Formula, Symmetry, Case, Theory, Remark, Result
Fe₂CoPd, Cmmm, -, PET-OMat-S (machine-learned potential), without LO-TO splitting, ω_max(Γ) 287 cm⁻¹
KRuF₆, R3̄, -, HISS, -, Voigt–Reuss–Hill shear modulus 4.51 GPa; isotropic Young's modulus in the Voigt–Reuss–Hill (VRH) scheme 11.21 GPa; elastic tensor component C11 13.29 GPa; elastic tensor component C12 1.34 GPa; elastic tensor component C13 6.55 GPa; elastic tensor component C33 10.71 GPa
HfNbC2, R-3m, -, HSEsol, -, density of states within about 0.2 eV of the Fermi energy 0.268 states/eV per atom; mean magnitude of the group velocity on the Fermi surface 7.557 10⁵ m/s
ordered Ge₀.₁₂₅Si₀.₈₇₅, R3m, -, mBEEF, -, cell volume per atom 20.2 A^3/atom
MnSiO₃, R3̄, -0.8% (0001) biaxial strain, r2SCAN+rVV10, -, net magnetic moment μ 0.00 μ_B/atom
LaCoH6, R-3m, "-1.5% biaxial strain in the (0001) plane, other dimensions held", MS2, -, E(ε) − E(0) 2.745 meV per atom; average in-plane stress (tensile positive) -3.383 GPa
MgCdSi₂P₄, I4̄, -, PET-MAD-S 1.6 (machine-learned potential), -, Voigt–Reuss–Hill shear modulus 38.27 GPa; isotropic Young's modulus in the Voigt–Reuss–Hill (VRH) scheme 98.23 GPa; elastic tensor component C11 118.4 GPa; elastic tensor component C12 54.99 GPa; elastic tensor component C13 60.77 GPa; elastic tensor component C33 93.20 GPa
La₄Au₂Zn₃Ag₃, Fmm2, -, HSE06, -, heat of formation -0.50 eV per atom
AuPAs, P3m1, -, LDA, -, heat of formation 0.06 eV per atom
TaIrSi, F4̄3m, -2.25% (001) biaxial strain, PBEsol, -, "lowest optical phonon frequency at Γ (imaginary shown as negative) 204.3 cm⁻¹; directionally averaged lattice thermal conductivity κL at room temperature 48.00 W/m·K; phonon thermal conductivity perpendicular to the c-axis at room temperature 48.10 W/m·K; lattice thermal conductivity κL along c at room temperature 47.80 W/m·K; κl,avg (300 K, no isotope scattering) 48.65 W/m·K"
MgCdZn₂Te₄, P4̄2m, -, BLYP, doubtful: it includes the strain energy of another functional's geometry, heat of formation -0.66 eV per atom
CuZn₃, I4/mmm, -, PBEsol, -, room-temperature resistivity 4.1 μΩ·cm